Compound & Symmetry & Method & Remark & Energy of formation [eV/atom] \\
\hline
Mo$_{3}$N$_{7}$Ti$_{2}$Zr$_{2}$ & R3m & HSE06 & doubtful: it includes the strain energy of another functional's geometry & -1.03 \\